First-principles data

Na2La2O2I5 in C2/m was studied in r2SCAN, where its formation energy from the elements equals -2.18 eV/atom.

Within r²SCAN+U, Sr₇V₂O₁₁ in I4/mmm is found to have a volumetric mass density of 5.11 g cm⁻³, a decomposition energy (negative if stable) of 16 meV/atom and a D(EF) of 0.08 per eV per atom.

Na3NiO3 in Cmc21 was studied in r2SCAN, where its formation energy from the elements equals -1.38 eV/atom.

BSCl in Amm2 was studied in rev-vdW-DF2, where its total magnetic moment per atom equals 0.00 Bohr magnetons per atom.

Cs₂LiRuO₄ in Cmc2₁ was studied in r2SCAN, where its volume per atom equals 19.5 Å³ per atom.

Within r²SCAN+rVV10, KCo₂TcS₄ in Cm (remark: the magnetic order is undecided) is found to have a total magnetic moment per atom of 0.25 Bohr magnetons per atom.

Within r²SCAN+U, Sr₃NiRhO₆ in R3̄c is found to have a formation energy from the elements of -2.25 eV/atom.

Within PBE, BeCO3 in P3121 is found to have a total magnetic moment per atom of 0.00 Bohr magnetons per atom.